At the B3LYP-D4/C-PCM with no outer waters level, [Ce(C2H7O7P2)(H2O)7]³⁺ in aqueous solution (tricapped trigonal prismatic, singlet, ligand bound by 2 phosphoryl O, protonated at alcohol O and phosphoryl O ×3; ligand, in any protonation state: 1-hydroxyethane-1,1-diphosphonate) shows a minimum Ce–O_phosphoryl distance of 2.228 Å, a maximum Ce–O_phosphoryl distance of 2.350 Å, a shortest Ce–Ow bond distance of 2.453 Å and a longest Ce–O(aqua) distance of 2.525 Å.